Computed values

Calculations on neutral antisite Pt on the Pd sublattice in FeNi5PdPt in Pmmm (32-atom cell, from the pure elements) with r2SCAN yield a ΔEf of -0.37 eV.
With r2SCAN, we obtain for a neutral vacant O site (next to 1 Al and 2 V) in AlO4V in P2/c (24-atom cell, from the pure elements) a ΔEf of 3.78 eV.
With r2SCAN, we obtain for a neutral Sr vacancy (10-fold site) in Sr3Cr2O8 in R-3m (26-atom cell, from the pure elements) (remark: doubtful) a ΔEf of 5.21 eV.
With r2SCAN, we obtain for a neutral vacant Ru site (site 3 of 3) in Al6Ru5 in C2/m (33-atom cell, Al-rich) a ΔEf of 0.23 eV.
With MACE-MPA-0 (machine-learned potential), we obtain for a neutral C interstitial in Fe5Hf in F-43m (24-atom cell, Fe-rich) a ΔEf of 0.69 eV.
With SOGGA, we obtain for a neutral vacant Te site (site 2 of 2) in BaSrTe2 in R3m (28-atom cell, from the pure elements) (remark: doubtful: it includes the strain energy of another functional's geometry) a ΔEf of 3.84 eV.
Calculations on a neutral Cu interstitial in Ba2O6ReSr in C2/m (30-atom cell, from the pure elements) with r2SCAN (remark: doubtful: the cells may be in different spin or electronic states, so their differences needn't come from the stated change) yield a ΔEf of 2.66 eV.
With SCAN+rVV10, we obtain for a neutral vacant Co site (10-fold site) in CaCo6Sb4 in P-6m2 (33-atom cell, from the pure elements) (remark: doubtful: it includes the strain energy of another functional's geometry) a ΔEf of -0.61 eV.